First-principles data

Hf2Ta2VAlC4 in P63/mmc by r²SCAN → ΔEf -0.68 eV atom⁻¹
ZnGeAsP in I2_12_12_1, orthorhombic by r2SCAN+rVV10 → compression modulus 80 GPa
ordered CdTe0.25Se0.75 in P-43m, cubic, Cu interstitial (Cu_i) by r2SCAN+rVV10 → ΔV_rel(Cu_i) 15.5 Å³, Δμ_tot of the cell upon incorporation of a single Cu atom 0.00 Bohr magnetons
CaB6 in Pm-3m, partner: Ag(111), face: (1 1 1) by r²SCAN → work of adhesion Wad on Ag(111) (r2SCAN) 1.61 J/m^2, ratio of work of adhesion to work of cohesion for the interface with Ag(111) (DFT-r2SCAN) 0.89, interface energy γ_int with the (111) face of silver from r²SCAN 1.38 J/m^2